Calculated properties

crystal & space group & system & method & remark & result \\
\hline
YLiO$_{2}$ & P6$_{3}$/mmc, No. 194 & - & TPSS & - & hole effective mass m$_{h}$* harmonically averaged over directions 1.367 m0 \\
MnCr$_{2}$O$_{8}$ & P-3, No. 147 & parallel spin alignment & HSE & - & calculated E$_{gap}$ 2.88 eV \\
FeWP2 & P63/mmc & - & PBEsol+DMFT & - & highest long-lived on-site d-electron moment in the paramagnetic (PM) phase 0.375 Bohr magnetons; max. d-shell μ$_{inst}$ 1.663 Bohr magnetons; quasiparticle mass enhancement 1.378 \\
Ba$_{3}$In$_{2}$Bi$_{4}$ & C2/m, No. 12 & uniaxial [001] strain of +1.5% & r²SCAN & - & atomic volume 39.4 A^3/atom \\
H-type La2Si2O7 & P-1 & +1.6% uniaxial strain along [010], other dimensions held & GGA-PBEsol & - & elastic strain energy 1.693 meV per atom; uniaxial stress (tension positive) 2.554 GPa \\
La$_{6}$Sb$_{3}$PSe$_{2}$ & C2/m, No. 12 & - & HSE & - & E$_{form}$ -1.81 eV/atom \\
Cr$_{3}$Sn & Pm-3n, No. 223 & - & DFT-LDA & - & E$_{form}$ 0.21 eV/atom \\
Co$_{5}$NiTe$_{8}$ & F-43m, No. 216 & - & MACE-MPA-0 (machine-learned potential) & - & B$_{0}$ 89 GPa \\
SnSi$_{7}$C$_{2}$Ge$_{6}$ & R3m, No. 160 & (0001)-plane biaxial strain: -0.8% & r²SCAN & - & calculated E$_{gap}$ 0.00 eV \\
FeIn$_{4}$ & Im-3m, No. 229 & - & TPSS & - & atomic volume 23.1 A^3/atom \\
Cu2NiAl3 & P4/mmm & - & optPBE-vdW & - & calculated E$_{gap}$ 0.00 eV \\
ScGe$_{2}$BiTe$_{5}$ & P3m1, No. 156 & (0001)-plane biaxial strain: -1% & r2SCAN+rVV10 & - & calculated E$_{gap}$ 0.71 eV \\
vacancy-ordered double perovskite cesium hexabromotellurate & - & uniaxial [001] strain of -0.75% & r²SCAN & doubtful & hole effective mass m$_{h}$* harmonically averaged over directions 1.768 m0 \\
Pd$_{2}$CuIn & P4/mmm, No. 123 & - & RPA@r2SCAN & - & E$_{form}$ -0.48 eV/atom \\
V2NbIr3 & P4/mmm & - & HSE & - & E$_{form}$ -0.61 eV/atom \\
Ag$_{9}$Cu$_{3}$Sn$_{4}$ & Pm, No. 6 & (010)-plane biaxial strain: -1.5% & r²SCAN & - & N(E) within ~0.4 eV of E$_{F}$ 0.234 states/eV per atom; mean biaxial stress (tension positive) -2.120 GPa \\